Simulation summary

[r²SCAN] CeWC2 (Pnma): bulk modulus = 221 GPa
[GGA-PBE] lithium uranium phosphide (Li3U3P4) (I-43d): largest atomic moment = 2.30 μB, magnetisation = 0.59 T, size of the spin polarisation at Fermi level = 85 %, lead of parallel spins over the best other order = 52.7 meV per magnetic atom
[r²SCAN] Tl7Fe2O2Cl8 (P4/mmm): net moment = 0.00 μB per atom
[optB86b-vdW] LiOH·H2O (C2/m): density = 1.53 g/cm³, energy above competing phases = -23 meV/atom [experimental value: density = 1510 kg/m³, or 1.51 g/cm³ (monoclinic, 298 K)]
[r²SCAN] CsNa4Li intermetallic (I4/mcm): net moment = 0.00 μB per atom
[r2SCAN+rVV10] rubidium lutetium selenide (RbLuSe2) (R-3m): energy of formation = -1.97 eV per atom
[GGA-PBE] Zr2CoAl3 intermetallic (R-3m): net moment = 0.00 μB per atom
[r2SCAN+U+rVV10] RbCr2Cl5 (Cmmm): calculated least direct gap = 1.69 eV
[HSE] Os3As2P4 (P2/m): calculated band gap = 1.34 eV
[r2SCAN+rVV10] CsCuS (P63/mmc): density = 5.10 g/cm³, energy above competing phases = 73 meV/atom, cohesive energy = 3.48 eV/atom
[r²SCAN] nickel vanadium oxide (NiV2O6) (P-3): density = 4.77 g/cm³, energy above competing phases = 23 meV/atom, cohesive energy = 5.66 eV/atom
[r²SCAN] CuAlSnS4 (I-4): bulk modulus = 46 GPa
[HSE] ZrH2Si2O5 (C2): calculated least direct gap = 6.94 eV
[GGA-PBE] RbFeSiO4 (Cm): largest atomic moment = 3.59 μB, magnetisation = 0.00 T, lead of parallel spins over the best other order = -36.5 meV per magnetic atom
[an optimally tuned hybrid (PBE-based)] potassium thallium sulfide (KTlS) (P2_1/m): tuned share of exact exchange at short range = 26.6 %, spread of the Wannier function that it's tuned on = 4.71 Å²
[r²SCAN] SrB8O7N4 (C2): volume = 10.6 Å³ per atom